DFT results

r²SCAN predicts that Ba2HgIn3 in Cm, no. 8 has a smallest cell that fits GaN(0001) within 2% of 219 Å² and a strain at the best simple match to GaN(0001) of 18.5 %.

r²SCAN gives Cd4OS3 in I-42m, no. 121 a smallest cell that fits GaN(0001) within 2% of 176 Å² and a strain at the best simple match to GaN(0001) of 12.0 %.

r²SCAN predicts that KNbF6 (potassium hexafluoroniobate) in P42/mcm, no. 132 has a smallest cell that fits GaN(0001) within 2% of 176 Å² and a strain at the best simple match to GaN(0001) of 21.0 %.

r²SCAN gives KOCN (potassium cyanate) in Ima2, no. 46 a smallest cell that fits GaN(0001) within 2% of 140 Å² and a strain at the best simple match to GaN(0001) of 8.6 %.